DFT results

The neutral H vacancy (site 2 of 2) in CsH4AlO2F4 in C2/c, no. 15 (24-atom simulation cell) was studied in HSE06+SOC, where its calculated widest gap near the Fermi level equals 4.889 eV, its calculated gap between filled and empty levels equals 3.562 eV, its net spin moment of the cell equals 1 μB and its largest orbital moment on one atom, in size equals 0.007 μB.

Within HSE06+D3(BJ), Br incorporated on the Te sublattice in Zn4Se3Te in Pmm2, no. 25 (1 out of 4) is found to have a calculated widest gap near the Fermi level of 1.921 eV and a calculated gap between filled and empty levels of 0.000 eV.

Within HSE06 hybrid DFT, potassium zinc oxide (K2Zn3O4) in C2/c, no. 15 is found to have a calculated widest gap near the Fermi level of 3.114 eV and a calculated gap between filled and empty levels of 3.114 eV.

H incorporated on the F sublattice in a sheet of UO2F2 (1 out of 14) was studied in HSE06 hybrid DFT, where its calculated widest gap near the Fermi level equals 4.580 eV and its calculated gap between filled and empty levels equals 4.580 eV.

A neutral S vacancy (site 6 of 7) in ZrSn3S7Se in Pm (36-atom cell) was studied in RS-DDH, where its calculated widest gap near the Fermi level equals 1.300 eV and its calculated gap between filled and empty levels equals 1.300 eV.

As incorporated on the Se sublattice (site 1 of 3) in beryllium zinc selenide (Be2ZnSe3) in Cc, no. 9 (1 out of 18) was studied in HSE12, where its calculated widest gap near the Fermi level equals 2.494 eV, its calculated gap between filled and empty levels equals 0.975 eV, its net spin moment of the cell equals 0.999 μB and its largest spin moment on one atom equals 0.288 μB.

Within r2SCAN+D3(BJ), the neutral Te vacancy (site 4 of 8) in mercury zinc telluride (Hg5Zn3Te8) in P1, no. 1 (32-atom simulation cell) is found to have a calculated widest gap near the Fermi level of 0.716 eV and a calculated gap between filled and empty levels of 0.716 eV.

Within vdW-DF-cx, gallium aluminum phosphide (Ga6AlP7) in Imm2, no. 44 is found to have a calculated widest gap near the Fermi level of 1.539 eV and a calculated gap between filled and empty levels of 1.539 eV.

A neutral Li interstitial defect in CoC6N6H3 in P-31m, no. 162 (32-atom simulation cell) was studied in HSE06 hybrid DFT, where its calculated widest gap near the Fermi level equals 3.184 eV, its calculated gap between filled and empty levels equals 2.488 eV, its net spin moment of the cell equals 1 μB and its largest spin moment on one atom equals 0.807 μB.

MgGaAlSe2Te2 in P1, no. 1 was studied in CAM-B3LYP, where its calculated widest gap near the Fermi level equals 5.084 eV and its calculated gap between filled and empty levels equals 5.084 eV.

Neutral antisite Zr on the Bi sublattice (site 2 of 2) in calcium bismuth zirconium oxide (CaBi2ZrO6) in R3, no. 146 (30-atom simulation cell) was studied in r2SCAN meta-GGA (remark: doubtful), where its calculated widest gap near the Fermi level equals 1.416 eV.

Within HISS, AlBAs2 in P-4m2, no. 115 is found to have a calculated widest gap near the Fermi level of 1.526 eV and a calculated gap between filled and empty levels of 1.526 eV.